DFT results

## SnGe2SiO8 in P-1
PBEsol results
average volume per atom: 9.7 Å3/atom

## rutile VO2 in P42/mnm, #136
RPBE results
remark: doubtful: it includes the strain energy of another functional's geometry
heat of formation: -2.12 eV per atom
observed: formation enthalpy -713 kJ/mol (tetragonal)

## SnGeS2Se2 in C2
PBEsol results
average volume per atom: 27.1 Å3/atom

## Ba2TaSnO6 in P4/mmm, Bi substituting for Ta, 1 in 4
PBE results
a-axis lattice constant: 4.256 Å
unit-cell edge length c: 8.568 Å
average distance from the dopant site to its 6 nearest neighbors: 2.312 Å
relative change in volume per atom: 3.358 %